[r2SCAN+SOC] Zr3SiN in Cmcm: formation energy = -1.31 eV/atom
[PBEsol] Rh2Co8Pt in C2/m, monoclinic: net magnetic moment = 1.36 μB/atom
[HSE03] Zr3CrAl2C2 in P3m1, trigonal: density of states within about 0.4 eV of the Fermi level = 0.293 states/eV per atom, spin polarisation near the Fermi level = -7.10 %, largest spin moment on one atom = 2.525 μB
[PBEsol] Cu7Al3 in C2/m, (110) surface, 10.7 Å film: mean distance to the nearest neighbour = 2.480 Å, distance between the film's outermost nuclei = 9.616 Å, shortest distance between two atoms = 2.426 Å
[MS1] Sc2S3 in R-3c, Co substituting for Sc, 1 in 16: calculated widest gap near the Fermi level = 1.429 eV, calculated gap between filled and empty levels = 1.429 eV; vs measured: undoped Sc2S3 (Fddd): band gap = 2.8 eV
[TASK] HfGeO4 in P-421m, tetragonal: mean electron effective mass = 0.75 m_e
[r2SCAN+rVV10+SOC] La2Au4Al3Si in P-4m2, tetragonal, neutral antisite Si on the Au sublattice (site 1 of 3), 30-atom host supercell: density of states within about 0.4 eV of the Fermi level = 0.399 states/eV per atom
[r2SCAN+rVV10] TaWMo in Fmm2, orthorhombic (remark: doubtful: it includes the strain energy of another functional's geometry): formation energy = -0.08 eV/atom